Relaxed structures from a DFT study of the gas-phase insertion TiI4 + GeH2 → Ti(GeH2I)I3

They can include metastable forms and fragments. Learned potentials proposed many of the starting structures.

A free molecule (1 Ge, 2 H, 4 I and 1 Ti atoms, singlet), relaxed in ωB97X-D3(BJ):
8
pbc="F F F"
Ti -0.569 -0.944 0.868
Ge 0.603 0.604 -0.741
H 2.035 0.97 -0.331
H 0.572 0.132 -2.2
I -0.747 2.708 -0.626
I -0.211 0.368 2.959
I -2.765 -1.091 -0.309
I 1.081 -2.748 0.38

An intermediate (1 Ge, 2 H, 4 I and 1 Ti atoms, singlet), relaxed in ωB97X-D3(BJ):
8
pbc="F F F"
Ti 0.119 -1.093 0.14
I -0.429 0.308 2.372
I -1.911 -2.583 -0.046
I 2.415 -2.005 0.657
I 0.419 -0.235 -2.388
Ge -0.143 1.309 -0.17
H 1.007 2.312 -0.079
H -1.476 1.988 -0.486

The reactants' complex (1 Ge, 2 H, 4 I and 1 Ti atoms, singlet), relaxed in ωB97X-D3(BJ):
8
pbc="F F F"
Ti 0.342 -0.616 0.484
I 0.769 0.269 2.779
I -1.89 -1.74 0.356
I 1.965 -2.549 0.296
I 1.58 0.639 -1.492
Ge -0.646 2.029 -0.957
H -1.469 0.984 -1.818
H -0.651 0.984 0.353
